Computed values

According to DFT-PBEsol, BaCu2GaS4 (#121) has a min. optical phonon freq. at Γ (imag. as negative) of 63.02 cm⁻¹.
According to hybrid DFT (HSE06), Ba3Au9Sn2 (#12) has a DOS near EF (about ±0.4 eV) of 0.285 states/eV per atom.
At the DFT (LDA) level, the neutral arsenic vacancy (site 4 of 6) in B8PAs6Sb (#8) (32-atom cell) (remark: doubtful: the moment doesn't fit the electron count, so bands are partly filled on this k-mesh) shows a total spin moment ms of the cell of 0.770 Bohr magnetons and a maximum spin magnetic moment on a single atom of 0.051 Bohr magnetons.
At the HISS level, a neutral Al-on-Ni antisite (13-fold site) in RuPtNi2Al2 (P4mm) (24-atom cell) shows a DOS near EF (about ±0.4 eV) of 0.518 states/eV per atom.
At the DFT (r2SCAN) level, the (11-20) surface of CaCu3 (R-3m) (4.1 Å film) shows an electron work function of 3.95 eV.
At the OFR2 level, manganese replacing zinc in cubic ZnTe (1 in 16) shows a total spin moment ms of the cell of 4.999 Bohr magnetons and a maximum spin magnetic moment on a single atom of 4.269 Bohr magnetons.
At the PBEsol+SOC level, iron replacing manganese in MgMnC2O6 (#148) (1 in 4) shows a total spin moment ms of the cell of 19 Bohr magnetons, a maximum spin magnetic moment on a single atom of 4.501 Bohr magnetons and a magnitude of the largest atomic orbital magnetic moment of 0.697 Bohr magnetons.
At the hybrid DFT (HSE06) level, a neutral Se-on-S antisite in a sheet of Hf3SSe2Te3 (36-atom cell) shows a calculated HOMO-LUMO energy gap ΔEHL of 0.098 eV.
At the DFT (r2SCAN) level, CdS(11-20) surface (#160) (8.2 Å film) shows a calculated VBM–CBM gap of 2.22 eV. As measured, bulk CdS (phase not stated) has a band gap of 2.42 eV (direct, bulk).
According to vdW-DF-cx, the (10-10) surface of Sc3RuAl3Sn2 (P-62m) (12.0 Å film) has an electron work function of 3.20 eV.
According to MS-B86bl, Sr substituting for Ca (14-fold site) in Ca2PdAu3In2 (P3m1) (1 in 8) (remark: doubtful: it includes the strain energy of another functional's geometry) has a substitution energy E_sub of 0.36 eV.
According to optB88-vdW, the (110) surface of Rb2SiF6 (Fm-3m) (5.9 Å film) has a calculated VBM–CBM gap of 7.01 eV.
At the hybrid DFT (HSE06) level, In6AlGa3P4As6 (#6) shows a calculated VBM–CBM gap of 0.82 eV.
According to hybrid DFT (HSE06), the neutral copper vacancy (site 4 of 4) in Pt2NiCu5 (#47) (32-atom cell, from the pure elements) (remark: doubtful: it includes the strain energy of another functional's geometry) has a defect formation enthalpy ΔHf of 1.33 eV.
According to hybrid DFT (HSE06), zinc replacing copper (site 2 of 2) in SrCu (#194) (1 in 16) (remark: doubtful) has a DOS near EF (about ±0.4 eV) of 0.510 states/eV per atom.
At the hybrid DFT (HSE06) level, LaRhGa3(100) surface (#107) (8.6 Å film) shows a calculated VBM–CBM gap of 0.00 eV.
According to DFT (r2SCAN), Ti4CoSn(101) surface (#124) (8.0 Å film) has an avg. NN distance rNN of 2.450 Å, a vertical distance between the film's topmost and bottommost nuclei of 7.127 Å and a smallest interatomic separation of 2.323 Å.
At the DFT-PBEsol level, LaOsGe3(100) surface (#107) (17.7 Å film) shows a DOS near EF (about ±0.2 eV) of 0.419 states/eV per atom.
According to DFT (r2SCAN), SrCa3Se4 (#221) has a volume of 27.5 Å³ per atom.
According to mBEEF, the (100) surface of Sr2GaSbP (P21/m) (7.0 Å film) has an electron work function of 2.97 eV.
According to r2SCAN+SOC, the (001) surface of TaNb10 (C2/m) (14.1 Å film) has a DOS near EF (about ±0.2 eV) of 1.097 states/eV per atom.
At the DFT (r2SCAN) level, the (010) surface of Nb2Co3Ag (Ama2) (12.4 Å film) shows a calculated VBM–CBM gap of 0.00 eV.
At the DFT (r2SCAN) level, Ra2GeO4(100) surface (#139) (10.1 Å film) shows a conduction band minimum below the vacuum level of 1.85 eV.
According to rVV10, Na2LaTcN4 (#5) has a calculated VBM–CBM gap of 1.35 eV.